Computed values

With r2SCAN+rVV10, we obtain for a surface N atom (bonded to 2 Si, and to Hf of the adsorbate; 0.2 Å below the adsorbate-free surface's top heavy atom; one of 3 alike) beside intact adsorbed Hf(NMe2)4 on bare (0001)-oriented β-Si₃N₄ surface (θ = 0.67 nm⁻²) (remark: the surface is metastable, as it has a lower form; partly dissociated, with a bond stretched by over 18%) a min. N-Si bond distance of 1.69 angstrom, a maximum N–Si bond length of 1.73 angstrom and a N–Hf bond length to the adsorbate of 2.34 angstrom.